## alpha-CaZn₂(PO₄)₂
DFT-r2SCAN results
modulus of rigidity: 32 GPa
Young's modulus: 83 GPa

## CoAs2O6 in P-31m
r²SCAN+U results
bulk elastic modulus: 169 GPa

## Sc5Sb4S in I4/mmm
r²SCAN+rVV10 results
bulk elastic modulus: 76 GPa

## magnesium manganese titanium oxide Mg₂MnTiO₅ in Ima2
derived from Berry phases for the Born charges (r²SCAN+U) results
largest principal value of Z*(Ti): 5.89 e

## murdochite-type Ni₆MnO₈
Boltzmann equation in r²SCAN+U results
coherence fraction κC/κL at 300 K (r2SCAN+U, BTE): 2.95 %
mean fractional linewidth ⟨Γ/ω⟩ at T = 300 K from the r2SCAN+U phonon Boltzmann equation: 1.59 %

## lithium vanadium fluoride Li₂VF₆ in P4₂/mnm
DFT-HSE06 results
frequency of the highest optical mode at Γ calculated with the HSE06 hybrid functional, neglecting LO–TO splitting: 697 cm-1
band strength A of the most intense infrared absorption with the HSE06 hybrid functional: 1132 km/mol per formula unit
volume-normalised total infrared band strength at the HSE06 level: 39.77 km/mol per Å³
strongest IR line intensity normalized to the sum of all IR intensities, calculated with HSE06: 30 %
HSE06 frequency of the most intense IR mode: 554 cm-1

## neptunium antimonide NpSb in P4/mmm
r²SCAN, for the best-conducting or the mean polarisation results
remark: above a zero of ε1 at 2.47 eV that is too damped to count
lowest plasmon resonance energy (max-conductivity or avg. polarization): 14.41 eV

## holmium cobalt silicide HoCoSi₂ in Cmcm, (110) face, without spin polarization
DFT-r2SCAN results
work function φ: 3.36 eV

## RbSF₅ in Pnma
harmonic phonons in HSE06 (as a correction to r²SCAN's) results
remark: relaxed again to an a axis 7% longer than its try's
lowest HSE06 optical phonon frequency at Γ (negative if imaginary): 27 cm-1
HSE06 highest zone-center phonon frequency without the non-analytical correction: 823 cm-1
lowest phonon frequency at cell-doubling wavevectors (HSE06, negative if imaginary): 17.7 cm-1
wavenumber of the largest imaginary mode at the HSE06 level (written as negative, 0 if absent): 0 cm-1
highest HSE06 phonon frequency: 823 cm-1
HSE06 mean phonon frequency ⟨ω⟩: 285 cm-1

## Cu₂CoSiO₅ in C2/m
DFT-HSE06 results
phonon mean-free-path at a normalised accumulated thermal conductivity of 0.5 at 300 K (Peierls–Boltzmann equation, HSE06): 35.2 nm
HSE06-BTE ratio of four-phonon to total scattering for heat-conducting modes at T = 300 K: 18.7 %
fraction of bulk lattice thermal conductivity retained at a grain size of 50 nm at 300 K (HSE06): 63.4 %

## Ba-Au compound Ba₂Au₁₇ in R3̄m
DFT-r2SCAN results
modulus of rigidity: 21 GPa
Young's modulus: 58 GPa

## lanthanum vanadium nitride LaVN₃ in P1, temperature: 300, grain: 20, mass of: V, mass: 180.9
Boltzmann equation in r²SCAN, with V's mass set to 180.9 results
orientation-averaged phonon thermal conductivity at 300 K from the Boltzmann transport equation using r²SCAN and a modified mass for one element: 7.62 W m-1 K-1
r2SCAN Boltzmann-transport lattice thermal conductivity κl along the best-conducting direction at 300 K after mass substitution on one element: 10.00 W m-1 K-1
minimum over directions of the lattice thermal conductivity κl at 300 K from r2SCAN Boltzmann transport with mass substitution on one element: 5.92 W m-1 K-1
lattice thermal conductivity anisotropy κ_max/κ_min at 300 K with one element's mass changed (BTE, r2SCAN): 1.69
orientationally averaged lattice thermal conductivity κl at 300 K with monoisotopic elements and mass substitution on one species (Peierls–Boltzmann equation, r2SCAN): 7.63 W m-1 K-1
average phonon linewidth-to-frequency ratio at 300 K from the r2SCAN Boltzmann transport equation with the mass of one element modified: 1.38 %